DFT results

1. GaAl3P4 [P-43m], Cu on Al's site, an ordered alloy, in the growth that favours it most, with chemical potentials relative to the elements of -0.08 eV for Cu and -1.28 eV for Al: r2SCAN with HSE06 band edges (remark: not checked against measurements) formation energy E_f of the defect with charge +1 for a Fermi level at the top of the valence band 1.63 eV, formation energy E_f of the defect with charge 0 for a Fermi level at the top of the valence band 1.82 eV, formation energy E_f of the defect with charge -2 for a Fermi level at the top of the valence band 3.99 eV
2. ordered InAs0.25P0.75 [#215], Pd_i, ordered alloy, under the most favorable growth conditions for the defect, Δμ_Pd = -0.83 eV relative to the elemental phase: r2SCAN+rVV10 with HSE06 band edges (remark: a lower state may be missing; the defect may not keep this charge in a larger cell; not checked against measurements) formation energy E_f of the defect with charge +2 for a Fermi level at the top of the valence band 1.68 eV
3. O4SnZn2 [#91], C_i, at the chemical-potential limit giving the lowest formation energy, Δμ(C) = 0 eV (elemental reference): r2SCAN with HSE06 band edges (remark: a lower state may be missing; an unsure finite-size correction; not checked against measurements) formation energy E_f of the defect with charge +4 for a Fermi level at the top of the valence band -4.97 eV, E_form (EF at midgap) 1.57 eV
4. bixbyite O3Sc2, Si_O, best-case growth conditions for incorporation, μ_Si = 0 eV and μ_O = -5.27 eV with the elemental standard states as zero: r2SCAN with HSE06 band edges (remark: not checked against measurements) formation energy E_f of the defect with charge +3 for a Fermi level at the top of the valence band -6.37 eV, formation energy E_f of the defect with charge +2 for a Fermi level at the top of the valence band -2.65 eV, formation energy E_f of the defect with charge +1 for a Fermi level at the top of the valence band 1.18 eV, formation energy E_f of the defect with charge 0 for a Fermi level at the top of the valence band 4.61 eV, formation energy E_f of the defect with charge -1 for a Fermi level at the top of the valence band 9.25 eV, formation energy E_f of the defect with charge -2 for a Fermi level at the top of the valence band 14.10 eV
5. HfO4Si [#141], Ru_Si, each chemical potential set to the energy per atom of the pure element: HSE (remark: a hybrid suits this metal reservoir poorly; not checked against measurements) formation energy E_f of the defect with charge -3 for a Fermi level at the top of the valence band 23.45 eV, formation energy E_f of the defect with charge -4 for a Fermi level at the top of the valence band 29.69 eV
6. ordered In0.5Al0.5P [#115], Cu_Al, best-case growth conditions for incorporation, μ_Cu = -0.08 eV and μ_Al = -1.28 eV with the elemental standard states as zero: r2SCAN with HSE06 band edges (remark: not checked against measurements) formation energy E_f of the defect with charge +1 for a Fermi level at the top of the valence band 1.76 eV, formation energy E_f of the defect with charge -1 for a Fermi level at the top of the valence band 2.35 eV, formation energy E_f of the defect with charge -2 for a Fermi level at the top of the valence band 3.49 eV, E_form (EF at midgap) 1.22 eV
7. cristobalite-like GeSe2 [I-42d], F on Se's site, in the growth that favours it most, with chemical potentials relative to the elements of -3.32 eV for F and -0.42 eV for Se: r2SCAN+rVV10 with HSE06 band edges (remark: an unsure finite-size correction; not checked against measurements) formation energy E_f of the defect with charge -3 for a Fermi level at the top of the valence band 6.77 eV
8. luzonite Ga0.75Al0.25As, Rh_Ga, ordered phase of the alloy, optimal growth conditions for incorporation, chemical potentials of -1.3 eV (Rh) and -0.68 eV (Ga) relative to their elemental references: r2SCAN with HSE06 band edges (remark: the defect may not keep this charge in a larger cell; not checked against measurements) formation energy E_f of the defect with charge -3 for a Fermi level at the top of the valence band 7.29 eV
9. alpha-GeSe [#62], I_Se, best-case growth conditions for incorporation, μ_I = -1.06 eV and μ_Se = -0.45 eV with the elemental standard states as zero: r2SCAN+rVV10 with HSE06 band edges (remark: not checked against measurements) formation energy E_f of the defect with charge +1 for a Fermi level at the top of the valence band 0.86 eV, E_form (EF at midgap) 1.53 eV
10. rhombohedral FOY, Er_Y, best-case growth conditions for incorporation, μ_Er = -8.12 eV and μ_Y = -8.27 eV with the elemental standard states as zero: r2SCAN with HSE06 band edges (remark: the guest's 4f shell is frozen; not checked against measurements) formation energy E_f of the defect with charge 0 for a Fermi level at the top of the valence band 0.01 eV, formation energy E_f of the defect with charge -1 for a Fermi level at the top of the valence band 6.26 eV, formation energy E_f of the defect with charge -2 for a Fermi level at the top of the valence band 12.61 eV, E_form (EF at midgap) 0.01 eV
11. zinc-blende ZnS [F-43m], interstitial Ni, in the growth that favours it most, with chemical potentials relative to the elements of 0 eV for Ni: r2SCAN with HSE06 band edges (remark: a lower state may be missing; not checked against measurements) formation energy E_f of the defect with charge +2 for a Fermi level at the top of the valence band -0.13 eV, formation energy E_f of the defect with charge +1 for a Fermi level at the top of the valence band 0.47 eV, formation energy E_f of the defect with charge 0 for a Fermi level at the top of the valence band 2.15 eV, E_form (EF at midgap) 2.15 eV
12. MgZnO2 [Pmc21], interstitial Na, an ordered alloy, in the growth that favours it most, with chemical potentials relative to the elements of -0.66 eV for Na: r2SCAN with HSE06 band edges + a hydrogenic model with r2SCAN's band mass (remark: a lower state may be missing; the host itself is unstable; the chemical potentials are unsure; not checked against measurements) formation energy E_f of the defect with charge 0 for a Fermi level at the top of the valence band 2.68 eV
13. rhombohedral Bi2Te3 [R-3m], Y on Bi's site, in the growth that favours it most, with chemical potentials relative to the elements of -3.55 eV for Y and 0 eV for Bi: r2SCAN+rVV10 with HSE06 band edges (remark: not checked against measurements) formation energy E_f of the defect with charge +2 for a Fermi level at the top of the valence band 1.10 eV, formation energy E_f of the defect with charge 0 for a Fermi level at the top of the valence band 0.20 eV, E_form (EF at midgap) 0.20 eV
14. cubic perovskite O3SrTi, Re_Ti, best-case growth conditions for incorporation, μ_Re = 0 eV and μ_Ti = -5.42 eV with the elemental standard states as zero: r2SCAN with HSE06 band edges (remark: not checked against measurements) formation energy E_f of the defect with charge +3 for a Fermi level at the top of the valence band -7.08 eV, formation energy E_f of the defect with charge +2 for a Fermi level at the top of the valence band -5.00 eV, formation energy E_f of the defect with charge +1 for a Fermi level at the top of the valence band -2.75 eV, formation energy E_f of the defect with charge 0 for a Fermi level at the top of the valence band -0.35 eV, formation energy E_f of the defect with charge -1 for a Fermi level at the top of the valence band 3.12 eV, formation energy E_f of the defect with charge -3 for a Fermi level at the top of the valence band 9.18 eV
15. ordered Mg0.5Zn0.5Se [#115], I_Se, ordered phase of the alloy, optimal growth conditions for incorporation, chemical potentials of -1.19 eV (I) and -1.66 eV (Se) relative to their elemental references: r2SCAN+rVV10 with HSE06 band edges + a hydrogenic model with r2SCAN's band mass (remark: not converged with the cell's size; not checked against measurements) formation energy E_f of the defect with charge 0 for a Fermi level at the top of the valence band 1.68 eV
16. zinc telluride, potassium-for-zinc substitution, in the growth that favours it most, with chemical potentials relative to the elements of -1.99 eV for K and -0.96 eV for Zn: r2SCAN+rVV10 with HSE06 band edges + a polaron self-interaction correction (remark: not converged with the cell's size; not checked against measurements) formation energy E_f of the defect with charge 0 for a Fermi level at the top of the valence band 2.27 eV
17. AlSb [#216], Nb_Al, best-case growth conditions for incorporation, μ_Nb = -0.81 eV and μ_Al = -0.37 eV with the elemental standard states as zero: r2SCAN+rVV10 with HSE06 band edges (remark: not checked against measurements) formation energy E_f of the defect with charge +1 for a Fermi level at the top of the valence band 2.41 eV, formation energy E_f of the defect with charge 0 for a Fermi level at the top of the valence band 2.65 eV, formation energy E_f of the defect with charge -1 for a Fermi level at the top of the valence band 4.07 eV, formation energy E_f of the defect with charge -2 for a Fermi level at the top of the valence band 5.76 eV, E_form (EF at midgap) 2.65 eV
18. cubic AlP, Pd_i, at the chemical-potential limit giving the lowest formation energy, Δμ(Pd) = -0.74 eV (elemental reference): r2SCAN with HSE06 band edges (remark: a lower state may be missing; the defect may not keep this charge in a larger cell; an unsure finite-size correction; not checked against measurements) formation energy E_f of the defect with charge +3 for a Fermi level at the top of the valence band 1.93 eV
19. tetragonal perovskite BaO3Ti, Er_Ba, Δμ_Er = 0 eV, Δμ_Ba = 0 eV, relative to the elemental phases: r2SCAN with HSE06 band edges (remark: the perfect host is probably unstable at 0 K; the guest's 4f shell is frozen; not checked against measurements) formation energy E_f of the defect with charge +1 for a Fermi level at the top of the valence band -3.43 eV, E_form (EF at midgap) -1.78 eV
20. Ga3AlP4 [P-43m], In on Ga's site, an ordered alloy, in the growth that favours it most, with chemical potentials relative to the elements of 0 eV for In and -0.29 eV for Ga: r2SCAN with HSE06 band edges (remark: not checked against measurements) formation energy E_f of the defect with charge 0 for a Fermi level at the top of the valence band 0.18 eV, E_form (EF at midgap) 0.18 eV
21. 2H-MoTe2 [P63/mmc], interstitial N, in the growth that favours it most, with chemical potentials relative to the elements of -1.03 eV for N: r2SCAN+rVV10 with HSE06 band edges (remark: a lower state may be missing; the defect may not keep this charge in a larger cell; not checked against measurements) formation energy E_f of the defect with charge +3 for a Fermi level at the top of the valence band 3.15 eV
22. Al2MgO4 spinel, Ce_Mg, Δμ_Ce = 0 eV, Δμ_Mg = 0 eV, relative to the elemental phases: r2SCAN with HSE06 band edges (remark: not checked against measurements) formation energy E_f of the defect with charge +2 for a Fermi level at the top of the valence band -5.76 eV, formation energy E_f of the defect with charge +1 for a Fermi level at the top of the valence band -2.81 eV, formation energy E_f of the defect with charge 0 for a Fermi level at the top of the valence band 3.83 eV, E_form (EF at midgap) 0.78 eV
23. cubic CeO2, Ir_Ce, best-case growth conditions for incorporation, μ_Ir = -0.66 eV and μ_Ce = -8.97 eV with the elemental standard states as zero: r2SCAN with HSE06 band edges (remark: not checked against measurements) formation energy E_f of the defect with charge -1 for a Fermi level at the top of the valence band 5.48 eV, formation energy E_f of the defect with charge -2 for a Fermi level at the top of the valence band 8.10 eV, formation energy E_f of the defect with charge -3 for a Fermi level at the top of the valence band 10.69 eV, E_form (EF at midgap) 2.58 eV
24. stibnite S3Sb2, Ta_i, at the chemical-potential limit giving the lowest formation energy, Δμ(Ta) = -2.56 eV (elemental reference): r2SCAN+rVV10 with HSE06 band edges (remark: a lower state may be missing; not checked against measurements) formation energy E_f of the defect with charge -2 for a Fermi level at the top of the valence band 6.12 eV, formation energy E_f of the defect with charge -3 for a Fermi level at the top of the valence band 7.25 eV, formation energy E_f of the defect with charge -4 for a Fermi level at the top of the valence band 9.27 eV